Calculated properties

* amorphous InGaZnO4, In atom (neighbours O at 2.02, 2.10, 2.11 and 2.12 Å; nearest metal Ga at 3.15 Å; 2.68 Å from the defect) at interstitial H (charge 0; as H on metal; nearest metals Zn at 1.7 Å, In at 2.1 Å, In at 2.7 Å, In at 3.1 Å and Ga at 3.3 Å): LAK on r2SCAN geometries (remark: a learned potential made the glass; the structure isn't a minimum in HSE06; the isotropic part lacks core polarization; this form is never the stable one in HSE06) isotropic hyperfine constant A_iso of ¹¹⁵In -94.6 MHz, smallest-magnitude principal value of the ¹¹⁵In hyperfine tensor -91.7 MHz, ¹¹⁵In HFCC (intermediate-magnitude principal component) -93.1 MHz, ¹¹⁵In A-tensor principal value (largest by absolute value) -99.1 MHz